First-principles data

B₂PAs (Pmc2₁)
functional: r2SCAN-L
volume: 13 Å³/atom